When the band of the bend of SiH bonded to Ge and two Si (2 modes per cell) at the reacting site after the step GeH4(g) → GeH3* + H* (at the two atoms of one dimer (bare Si and bare Si)) on clean Si0.75Ge0.25(001)-2×1 (2.4 nm² cell) is calculated with r²SCAN+rVV10 (remark: the product may have lower forms), the intensity-weighted average harmonic wavenumber is 615 cm-1 and the harmonic wavenumber ν̃ of the deuterated analogue (D instead of H) is 465 cm-1.

We ran HSE06 at r²SCAN's lattice on P on Si's site next to interstitial O in 4H-SiC (P63mc) (4H polytype, charge +1, C1 symmetry, local vibrational mode: the highest of 3 found about its light atoms, an asymmetric C-O-Si stretch) (remark: the defect has a further local mode, which wasn't calculated) and found that its harmonic vibrational frequency is 1324 cm-1.

When gaseous SiFClI (name: chlorofluoroiodosilyl radical) is calculated with ωB97X-D3(BJ), the harmonic normal-mode frequency no. 1 of 6 counted from the lowest is 124 cm-1, the harmonic normal-mode frequency no. 2 of 6 counted from the lowest is 189 cm-1, the harmonic normal-mode frequency no. 3 of 6 counted from the lowest is 264 cm-1, the harmonic normal-mode frequency no. 4 of 6 counted from the lowest is 390 cm-1, the harmonic normal-mode frequency no. 5 of 6 counted from the lowest is 573 cm-1 and the harmonic normal-mode frequency no. 6 of 6 counted from the lowest is 893 cm-1.

We ran DFT (PBEsol) on the band of the O-H stretch of hydrogen-bonded OH bonded to two Hf (the lower in wavenumber of 2 such; one mode per cell) at the reacting site after the step O-H* + MoO2Cl2 → O-MoO2Cl* + HCl on hydroxylated (-111) surface of monoclinic HfO2 with 2.3 terminal OH/nm² and 2.3 bridging OH/nm² (simulation cell of 1.3 nm²) (remark: such values missed their lab check in r2SCAN+rVV10; the product may have lower forms) and found that its harmonic frequency is 2797 cm-1.

We ran DFT (PBEsol) on the band of the N-H stretch of weakly hydrogen-bonded NH bonded to three Ga (6 modes per cell) on GaN(10-10) with 1 ML NH2 atop surface Ga and 1 ML H atop surface N (one per site) (simulation cell of 1.0 nm²) and found that its intensity-weighted average harmonic wavenumber is 3197 cm-1.

When the band of the O-H stretch of OH bonded to Al (one mode per cell) at the reacting site before the step O-H* + SiMe3(NMe2) → O-SiMe3* + HNMe2 on amorphous Al2O3 surface model (OH coverage = 7.2 nm⁻²) (simulation cell of 1.1 nm²) is calculated with rev-vdW-DF2 (remark: such values missed their lab check in r2SCAN+rVV10; one small patch, and a learned potential made the glass), the harmonic frequency is 3761 cm-1.

We ran PBEsol at r²SCAN's lattice on C on Si's site next to Sb on Si's site in diamond cubic Si (Fd-3m) (charge 0, C3v symmetry, local vibrational mode: the only one, 2-fold degenerate) and found that its harmonic frequency calculated in the 64-atom host supercell with one k-point is 659 cm-1.

We ran rev-vdW-DF2 on the band of the bend of CH bonded to two C (mixed with the C-C stretch of CH bonded to two C; the highest in wavenumber of 6 such; one mode per cell) at the reacting site after the step O-H* + SiPh(OMe)3 → O-SiPh(OMe)2* + MeOH on amorphous SiO2 surface model (OH coverage = 4.1 nm⁻²) (simulation cell of 1.5 nm²) (remark: such values missed their lab check in r2SCAN+rVV10; one small patch, and a learned potential made the glass; the product may have lower forms) and found that its harmonic frequency is 1472 cm-1.

We ran HSE06 at r²SCAN's lattice on a Mg–vacancy defect pair (MgSi–VN) in beta-trisilicon tetranitride (charge +1, Cs symmetry, local vibrational mode: the highest of 2, mostly of atoms other than the defect's Mg) and found that its harmonic vibrational frequency is 1207 cm-1.

We ran PBEsol at r²SCAN's lattice on a C–H defect pair (C_O–H_i) in HfZrO4 (hafnium zirconate) (Pc, No. 7) (polar orthorhombic phase, Hf and Zr in alternate (001) planes, charge -3, at a 4-fold site of O, C1 symmetry, local vibrational mode: the 3rd highest of 4) (remark: the structure may be metastable in r2SCAN) and found that its harmonic vibrational frequency is 1004 cm-1.

When a gain peak (mostly the antisymmetric deformation of CH3 bonded to Si) in the infrared difference spectrum (after less before, reacting groups only, field normal to the surface, 20 cm-1 line width) of the step Si-H* + SiMe3(NMe2) → Si-SiMe3* + HNMe2 on Si0.5Ge0.5(100)-(2×1), with one H on each dimer atom (1.2 nm² cell) is calculated with r²SCAN+rVV10 (remark: one random arrangement of the alloy; the product may have lower forms), the harmonic frequency is 1433 cm-1.

When the band of the symmetric Ru-O stretch of O bonded to three Ru (mixed with the motion of the slab's own bonds; 4 modes per cell) on Ru(0001), with a quarter layer of O in hcp hollows (2×2) (1.0 nm² cell) is calculated with DFT (PBEsol) (remark: such values missed their lab check in r2SCAN+rVV10), the intensity-weighted average harmonic wavenumber is 529 cm-1.

We ran DFT (r2SCAN) on C on O's site next to C on O's site in β-Ga2O3 (C2/m) (charge -1, at a 3-fold site of O, Ci but nearly C2h symmetry, local vibrational mode: the only one, mainly a stretch of C-C) (remark: its lab check passed, but had no case like this) and found that its harmonic vibrational frequency is 1119 cm-1 and its harmonic vibrational frequency with carbon-13 substituted for both of the defect's carbon-12 atoms is 1075 cm-1.